Task: estimate the HSE06 result for monoclinic C₄H₃KN₂O₂S (P2/c).
Answer: calculated minimum direct band gap 4.13 eV and calculated SOC-corrected band gap 4.13 eV

Q: What does r²SCAN + SOC give for orthorhombic SrB₄Se₇ (Pmn2₁)?
A: The hole-band spin splitting is 3 meV and the CB spin splitting is 0.00 meV.